Simulation summary

crystal & space group & case & functional & maximum host-atom displacement [angstrom] \\
\hline
CaY2SnN & P4/mmm & neutral Sn interstitial, 30-atom cell & r2SCAN & 1.274 \\